{"compound": "fluorinated monoclinic ZrO2(-111), with 18.0 F per nm²", "system": "etch step *ZrF4 + HCl(g) → *ZrF4-Cl + H (on 1 O), where Cl is shared with Zr (HCl splitting its H-Cl bond), at a site with one Zr that starts bonded to O at 1.97, O at 1.99, O at 2.24, F at 2.02, F at 2.07, F at 2.16 and F at 2.36 Å, 1.33 nm² cell", "method": "r2SCAN+rVV10", "remark": "the surface is metastable, as it has a lower form", "change in zero-point energy upon adsorption, before reaction [eV]": 0.06}
{"compound": "α-cristobalite SiO2(101) with 4.9 single silanols per nm²", "system": "etch step (*O)TiF3 + H2O(g) → *OH + TiF3(OH)(g) (H2O breaking the last Ti-O back bond; once the site has reacted with 2 HF; Ti in place of the reacting Si atom; the site also has a dative bond to *OH), 1.63 nm² cell", "method": "r2SCAN+rVV10", "change in zero-point energy upon adsorption, before reaction [eV]": 0.09, "ZPE correction to the reaction energy (separated reactants → separated products) [eV]": -0.03}
{"compound": "CaF2(111)", "system": "ligand transfer F* + AlCl(CH3)2 → CH3* + AlFCl(CH3), which hands CH3 to a top Ca atom (originally bonded to 7 F), 1.52 nm² cell", "method": "r2SCAN+rVV10", "ZPVE correction to the adsorption energy before reaction [eV]": 0.06, "ZPE correction to the reaction energy (separated reactants → separated products) [eV]": -0.05}
{"compound": "H-covered Ge(110)", "system": "reaction CH3(g) + H* → CH4(g) (abstraction by a radical) at a surface Ge atom, 1.36 nm² cell", "method": "r2SCAN+rVV10", "change in zero-point energy on adsorption, before reaction [eV]": 0.03, "ZPE correction to the reaction energy, separated reactants → separated products [eV]": 0.20}
{"compound": "a-Si3N4 with 4.3 NH2/nm² and 4.3 NH/nm²", "system": "etch step (*N)2(*NH)SiF + HF(g) → (*N)2SiF2 + *NH2 (HF breaking the Si-N back bond (to *NH)), at the Si that starts bonded to F at 1.61, N at 1.70, N at 1.78 and N at 1.82 Å, whose 1.70 Å bond breaks, 1.16 nm² cell", "method": "r2SCAN+rVV10", "remark": "a proton is already shared or passed in the adsorbed state; one patch of a glass that a learned potential made; one site of one small amorphous model; the surface is metastable, as it has a lower form", "change in zero-point energy upon adsorption, before reaction [eV]": 0.06}